Computed values

interstitial hydrogen at the interface between C49-TiSi2(021) and Si(110), incorporated dose: 1.19x10^14 at/cm2 by r2SCAN (remark: an idealized interface; this method failed its lab check) → electron barrier height 0.31 eV, SBH for holes 0.47 eV
RhSi/BP (001) contact by r2SCAN with HSE06 band edges (remark: this method failed a lab check: a barrier's change between two contacts on one III–V crystal; this method failed a lab check: a barrier's change between two nitrides or other such compounds on Si or Ge) → φBn 1.31 eV, φBp 0.63 eV
ZrB12/ZnTe (001) contact by r2SCAN with HSE06 band edges (remark: this method failed its lab check) → φBn 0.87 eV, φBp 1.09 eV
PdIn/F-terminated diamond (110) contact by r2SCAN with HSE06 band edges (remark: this method failed its lab check) → φBn 0.73 eV, φBp 4.57 eV
cubic ScPt (110)/tetragonal Mg2NF (101) interface by r2SCAN+rVV10 with HSE06 band edges (remark: this method failed a lab check: a barrier's change between two metals on one substrate) → φBn 1.66 eV, φBp 2.01 eV
cubic Sc3InN (100)/orthorhombic Ba2ZnBi2 (010) interface by r2SCAN+rVV10 with HSE06 band edges (remark: this method failed a lab check: a barrier's change between two metals on one substrate) → φBn 0.12 eV, φBp -0.08 eV
Al in place of Ge or Si at the interface of CoSi2(001) on Si0.5Ge0.5(001), 1.62×10¹⁴ per cm² by r2SCAN (remark: an idealized interface; this method failed its lab check) → electron barrier height 0.53 eV, SBH for holes 0.07 eV
Ni2Si/Si (111) contact, with interfacial W by r2SCAN with HSE06 band edges (remark: this method failed its lab check) → φBn 0.23 eV, φBp 0.89 eV
O_i at the C49-TiSi2(010)/Si0.5Ge0.5(001) interface, incorporated dose: 1.62x10^14 at/cm2 by HSE06 (remark: another sort of site lies lower; an idealized interface; the same calculation in r2SCAN failed its lab check) → electron barrier height 0.55 eV, SBH for holes 0.38 eV
trigonal Co2AlSi2 (0001)/tetragonal CaO2 (001) interface by r2SCAN+rVV10 with HSE06 band edges (remark: this method failed a lab check: a barrier's change between two metals on one substrate) → φBn 1.49 eV, φBp 3.62 eV
tetragonal Mo2B (101)/orthorhombic AlGaN2 (100) [wurtzite (11-20)] interface by r2SCAN+rVV10 with HSE06 band edges (remark: this method failed a lab check: a barrier's change between two metals on one substrate) → φBn 1.59 eV, φBp 2.80 eV
interface between Ru (0001) and Ta2O5 (100) by r2SCAN+rVV10 with HSE06 band edges → φBn 1.16 eV
VIr3/6H-SiC (000-1) contact by r2SCAN with HSE06 band edges (remark: this method failed its lab check) → φBn 1.62 eV, φBp 1.29 eV
ScB12/AlGaN2 (0001) contact by r2SCAN with HSE06 band edges (remark: this method failed its lab check) → φBn 0.92 eV, φBp 3.26 eV
NbRh on β-Ga2O3(100) by r2SCAN with HSE06 band edges (remark: this method failed its lab check) → φBn 0.41 eV, φBp 3.78 eV
hexagonal Ti2AlN (0001)/trigonal HfS2 (0001) interface by r2SCAN+rVV10 with HSE06 band edges (remark: this method failed a lab check: a barrier's change between two metals on one substrate) → φBn 0.20 eV, φBp 1.64 eV
interface between Cr (110) and Ta2O5 (110) by r2SCAN+rVV10 with HSE06 band edges → φBn 0.71 eV
NiGe(010)/Ge(001) interface with Al substituted for Ge, incorporated dose: 1.55x10^14 at/cm2 by r2SCAN (remark: the Fermi level reaches a band edge; a lone dopant may differ; an idealized interface; this method failed its lab check) → electron barrier height 0.37 eV, SBH for holes -0.01 eV
MoAl5 on BeTe(001) by r2SCAN with HSE06 band edges (remark: this method failed its lab check) → φBn 1.50 eV, φBp 0.91 eV
Ni3Sn4/4H-SiC (000-1) contact by r2SCAN with HSE06 band edges (remark: this method failed its lab check) → φBn 1.65 eV, φBp 1.49 eV
h-BN monolayer on an In (101) electrode by r2SCAN+rVV10 with HSE06 band edges → φBn 2.513 eV, φBp 3.108 eV
cubic Nb3Al2C (110)/monoclinic ZrS3 (001) interface by r2SCAN+rVV10 with HSE06 band edges (remark: this method failed a lab check: a barrier's change between two metals on one substrate) → φBn 0.10 eV, φBp 1.86 eV
cubic Ra (100)/tetragonal AlGaAs2 (001) [zincblende (100)] interface by r2SCAN+rVV10 with HSE06 band edges (remark: this method failed a lab check: a barrier's change between two metals on one substrate) → φBn 0.97 eV, φBp 0.78 eV
amorphous Ga0.8B0.2O0.91N0.39 on GaN by r2SCAN with hybrid band edges (remark: a learned potential made the glass; this method failed a lab check: barrier for electrons) → conduction band discontinuity (Ga0.8B0.2O0.91N0.39 minus GaN) 0.966 eV